Simulation summary

| Formula | Symmetry | System | Method | Cell length a [Å] | c lattice constant [Å] | Mean distance between the dopant and its 3 nearest neighbours [Å] | Volume change per atom [%] |
|---|---|---|---|---|---|---|---|
| TaWSe4 | P-6m2 | P substituting for Se (next to 3 Ta), 1 in 16 | rev-vdW-DF2 | 3.371 | 12.97 | 2.440 | -0.515 |